## TiHfPbMgO6 in R3m, #160
MACE-MPA-0 (machine-learned potential) results
highest phonon frequency at q = 0 for the cell used in the calculation: 806.0 1/cm

## Co3Cu2 in Immm, (001) surface, 12.6 Å film
vdW-DF-cx results
total magnetic moment per atom: 1.0 μB/atom

## MgZnO2 in C2/m, neutral Mg vacancy (site 2 of 2), 32-atom cell
DFT-LDA results
average nearest-neighbor outward relaxation at the defect site: 0.209 angstrom
largest host-atom relaxation distance: 0.286 angstrom

## chalcopyrite MgSiN2, V_N^{0} center, 32-atom cell, μi = μi(pure element)
MS2 results
remark: doubtful: it includes the strain energy of another functional's geometry
defect formation energy: 5.5 eV

## Pd2Si in P-62m
DFT (PBE) results
calculated energy gap: 0.0 eV
observed: band gap = 0 eV (a metal, no gap)

## Al8C3Si3 in P1, neutral Si interstitial, 28-atom cell
DFT (PBEsol) results
D(E) averaged from about 0.4 eV below to about 0.4 eV above EF: 0.246 states/eV per atom

## ordered Hg0.5Zn0.5S0.5Se0.5 in R3m, #160, V_Hg^{0} center, simulation box of 28 atoms
DFT (PBEsol) results
remark: doubtful
total spin magnetic moment of the cell: 0.478 μB
maximum local spin moment: 0.039 μB

## ordered NbWSe2.5Te1.5 in P3m1, #156, V_Se^{0} center (site 3 of 5), simulation box of 36 atoms
TPSS results
D(E) averaged from about 0.4 eV below to about 0.4 eV above EF: 0.455 states/eV per atom

## CoFeB2 in Pmc21, #26
r2SCAN meta-GGA results
total magnetic moment per atom: 0.3 μB/atom

## ordered W0.5Mo0.5Si2 in P2, #3, vanadium replacing tungsten (site 2 of 3), 1 out of 6
DFT (PBE) results
calculated highest occupied to lowest unoccupied eigenvalue gap: 0.000 eV

## LiNaAsPN4 (100) in I-4, #82, film 12.4 angstroms in thickness
HSE06@PBE results
VBM depth below vacuum: 5.3 eV

## BeZnO2 in I-42d, (110) surface, 4.6 Å film
HSE06@PBE results
conduction band minimum below the vacuum level: 3.2 eV

## cubic BN (110), film 6.4 angstroms in thickness
DFT-LDA results
conduction band minimum below the vacuum level: 4.8 eV
observed: BN (cubic, F-43m): electron affinity = -0.3 eV

## ordered Hf0.25Zr0.5Ti0.25Si in Pm, #6, Na_Zr center (site 1 of 2), 1 out of 8
r2SCAN meta-GGA results
cell length a: 5.245 angstrom
b-axis length: 3.726 angstrom
cell parameter along the c axis: 6.914 angstrom
average of the 7 shortest interatomic distances from the doping site: 2.756 angstrom
lattice volume change on a per-atom basis: 0.524 %

## Al2Ga2PSb3 in Amm2
r2SCAN meta-GGA results
remark: doubtful
electron effective mass: 0.15 m_0

## MoSeTe in P63mc, #186, 2D sheet, number of layers: 1
rev-vdW-DF2 results
cleaving energy: 0.4 J m-2

## In2Ga2S2TeSe in P31m, neutral Te-on-In antisite (next to 1 In, 2 Se and 1 Te), 24-atom cell, from the pure elements
DFT (PBEsol) results
remark: doubtful: it includes the strain energy of another functional's geometry
defect formation energy: 2.1 eV

## scrutinyite (PbO2), (100)-oriented surface, film 10.1 angstroms in thickness
DFT (PBEsol) results
calculated minimum direct energy gap: 0.252 eV

## Nb6AsP5 (010) in Imm2, #44, film 10.1 angstroms in thickness
r2SCAN meta-GGA results
remark: doubtful: it includes the strain energy of another functional's geometry
surface energy γ: 2.9 J m-2

## Mn3Ge in Pm-3m, (111) surface, 6.2 Å film
WC results
remark: doubtful: it includes the strain energy of another functional's geometry
surface energy γ: 2.1 J m-2

## Zn2MgS2Se in F222, #22
DFT (PBEsol) results
calculated energy gap: 1.8 eV

## ordered Ta0.5Nb0.5P in Pmm2, #25, Hf_Ta center (site 3 of 4), dopant: Hf, 25%
DFT (PBE) results
cell length a: 3.347 angstrom
b-axis length: 3.360 angstrom
cell parameter along the c axis: 23.08 angstrom
average of the 6 shortest interatomic distances from the doping site: 2.614 angstrom
lattice volume change on a per-atom basis: 1.713 %

## Sn2GeSiO8 in C2, neutral Si-on-Sn antisite, 24-atom cell
WC results
calculated max. energy gap near EF: 2.955 eV
calculated highest occupied to lowest unoccupied eigenvalue gap: 2.955 eV

## hexagonal close-packed Al, V_Al^{0} center, 72-atom cell, μi = μi(pure element)
EAM (force field) results
defect formation energy: 0.8 eV
observed: Al (fcc, Fm-3m): vacancy formation energy = 0.65 eV

## BaFeO3 in Pm-3m
DFT-LDA results
calculated energy gap: 0.0 eV

## ordered K0.5Na0.5MgAs in P4mm, #99
DFT (PBEsol) results
cell length a: 4.458 angstrom
cell parameter along the c axis: 7.474 angstrom

## ScAlBr4Cl2 in P-1
PET-OMat-S (machine-learned potential) results
volume per atom: 27 Å³/atom

## CaF2-type NiSi2 (111), film 9.3 angstroms in thickness
DFT-LDA results
remark: doubtful: it includes the strain energy of another functional's geometry
surface energy γ: 1.3 J m-2

## C1b MnNiSb
DFT (PBE) results
remark: doubtful: the average over energy may be far from the value at the Fermi level itself, and can even change the other way
spin polarisation of the electronic states near the Fermi level: 96.45 %

## Mo10WTa in I4/mmm, #139
PET-OMAD-S (machine-learned potential) results
G_Hill: 93.90 GPa
E_VRH: 251.0 GPa
highest phonon frequency at q = 0 for the cell used in the calculation: 258.6 1/cm
ΔH_mix relative to WMo5 (P4/mmm) and TaMo5 (P4/mmm): -3.526 meV/atom

## ordered MgSn0.5Si0.5N2 in I-4, #82, Ga_Si center, +3% biaxial strain in the (001) plane, 1/4 doping
DFT (PBEsol) results
total spin magnetic moment of the cell: 0.916 μB
maximum local spin moment: 0.074 μB

## ordered Ga0.8Al0.1In0.1As in P-4, #81
PET-OMat-S (machine-learned potential) results
E_form: -0.3 eV atom⁻¹